Task: estimate the r2SCAN+rVV10 result for a loss peak (mostly the O-H stretch of hydrogen-bonded OH bonded to Si; the lower in wavenumber of 2 such) in the infrared difference spectrum (after less before, reacting groups only, field normal to the surface, 20 cm-1 line width) of the step O-H* + O-SiMe2(NMe2)* → (O)2SiMe2* + HNMe2 (earlier: SiMe2(NMe2)2 binds at O-H and loses NMe2 as HNMe2) on amorphous SiO₂ with a surface OH density of 4.1 nm⁻² (1.5 nm² surface cell) (remark: not checked against measurements; one small patch, and a learned potential made the glass; the product may have lower forms).
Answer: infrared intensity lost (per cell, as that of one line of the same height) 170 km/mol